Calculated properties

Crystal, Space group, Method, Result
monoclinic Cu₄GeO₄, C2/m, DFT-r2SCAN, ΔEf -0.92 eV per atom
hexagonal V₃PtC₂, P6₃/mmc, DFT-r2SCAN, computed band gap 0.00 eV
monoclinic Ru₃O₈, P2₁/c, PBEsol+DMFT at 600 K, "DMFT magnetic-ion character of the band-edge states (lesser of the two edge values, 0 if there is no gap or a broad band defines it) 0.00 %"
K3In2, P4132, DFT-r2SCAN, mass per unit volume 2.96 g cm⁻³; energy above the convex hull of competing phases 120 meV atom⁻¹; cohesive energy 1.54 eV per atom; Fermi-level density of states 0.41 per eV per atom
CrVO5, P4/n, r2SCAN+U, bulk modulus K 37 GPa
CaV2O6, Pbcn, r2SCAN+rVV10, magnetic moment per atom 0.00 μB per atom
tetragonal ZnGeF₄, I4̄, DFT-r2SCAN, mass per unit volume 4.07 g cm⁻³; cohesive energy 3.86 eV per atom
hexagonal Sc₃Mn₃Al₇Si₅, P6₃/mmc, DFT-r2SCAN, magnetic moment per atom 0.00 μB per atom
(101̄2) hexagonal Ti₃Mn₂Si₃ surface, P6₃/mcm, DFT-r2SCAN, workfunction 4.32 eV
trigonal Cu₃WSe₅, P3̄, r2SCAN+rVV10, average volume per atom 19.8 Å³ per atom
rhombohedral Co₂BPSe₆, R3, r2SCAN+rVV10, computed band gap 0.97 eV
orthorhombic PNO₅, Pmna, r2SCAN+rVV10, average volume per atom 13.3 Å³ per atom